- low-cristobalite SiO2(101) carrying 4.9 single (Q³) SiOH groups per 100 Å², reaction O-H* + Si(NMe2)4 → O-Si(NMe2)3* + HNMe2 (first ligand exchange), simulation cell of area 1.63 nm²: rev-vdW-DF2//r²SCAN+rVV10 (remark: not checked against measurements) adsorption energy before reaction (negative if bound) -0.90 eV, reaction energy (from the separated reactants to the separated products) -1.19 eV, reaction energy (from the separated reactants to the separated products, at the best site found) -1.28 eV, reaction energy (from the separated reactants to the adsorbed products, before desorption) -1.47 eV, desorption energy of the gaseous product 0.28 eV
- a-HfO2 with an areal fluorine density of 6.7×10¹⁴ cm⁻², etch step *HfF5 + HF(g) → *HfF5-F + H (on 1 O) (HF splitting its H-F bond), at a site where one Hf atom starts bonded to F at 1.89, F at 2.06, F at 2.09, F at 2.15, F at 2.16, O at 1.96 Å, 1.19 nm² cell: r²SCAN+rVV10 (remark: not checked against measurements; one patch of a glass that a learned potential made; one site of one small amorphous model; the surface is metastable, as it has a lower form) adsorption energy before reaction (negative if bound) -0.56 eV, reaction energy (from the separated reactants to the product) -0.58 eV
- La2O3 (0001) (hexagonal, hydroxylated, 10.0 OH/nm²), reaction O-ZrCl3* + H2O → O-ZrCl2(OH)* + HCl (co-reactant's ligand exchange; following O-H* + ZrCl4 → O-ZrCl3* + HCl; the grafted Zr is bonded to one O and two OH of the surface), surface supercell of 1.20 nm²: HSE06-D3(BJ)//r²SCAN+rVV10 (remark: not checked against measurements) adsorption energy before reaction (negative if bound) -0.94 eV, reaction energy (from the separated reactants to the separated products) 0.73 eV, reaction energy (from the separated reactants to the adsorbed products, before desorption) 0.11 eV, desorption energy of the gaseous product 0.62 eV
- Ge(111) with a monolayer of H (one on each outermost Ge atom), etch step (*Ge)SiH(OH)2 + HF(g) → *GeH + SiHF(OH)2(g) (HF breaking the last Si-Ge back bond), in-plane cell area of 1.25 nm²: HSE06-D3(BJ)//r²SCAN+rVV10 (remark: not checked against measurements) adsorption energy before reaction (negative if bound) -0.44 eV, reaction energy (from the separated reactants to the separated products) -0.99 eV, reaction energy (from the separated reactants to the adsorbed products, before desorption) -1.22 eV, desorption energy of the gaseous product 0.23 eV
- otherwise H-covered diamond(110), reaction C2H4(g) → C2H4* (addition to dangling bonds; one C atom bonds to each site) at two top atoms that face each other across a trough (bare C and bare C), 1.07 nm² cell: r²SCAN+rVV10 (remark: not checked against measurements) adsorption energy before reaction (negative if bound) -0.18 eV, reaction energy (from the separated reactants to the product) -3.55 eV
- hydroxylated α-Al2O3(1-102), with 4.1 terminal OH and 4.1 bridging OH per nm², reaction O-H* + TiCl4 → O-TiCl3* + HCl (first ligand exchange), simulation cell of area 1.22 nm²: r²SCAN+rVV10 (remark: not checked against measurements) adsorption energy before reaction (negative if bound) -1.69 eV
- fluorinated β-Ga2O3(010) with 11.6×10¹⁴ F/cm², ligand transfer F* + B(CH3)3 → CH3* + BF(CH3)2, which hands CH3 to a top Ga atom (originally bonded to 3 F and 2 O), cell area 1.37 nm²: ωB97M-V//r²SCAN+rVV10 (remark: not checked against measurements; the surface is metastable, as it has a lower form) adsorption energy before reaction (negative if bound) -0.56 eV, reaction energy (from the separated reactants to the separated products) -0.55 eV, reaction energy (from the separated reactants to the adsorbed products, before desorption) -1.71 eV, desorption energy of the gaseous product 1.16 eV
- clean InP(110), reaction Zn(C2H5)2(g) → ZnC2H5* + C2H5* (dissociative adsorption; ZnC2H5 goes to the P atom and C2H5 to the In atom) at two top atoms that face each other across a trough (bare In and bare P), 1.47 nm² cell: rev-vdW-DF2//r²SCAN+rVV10 (remark: not checked against measurements) adsorption energy before reaction (negative if bound) -0.86 eV, reaction energy (from the separated reactants to the product) -0.91 eV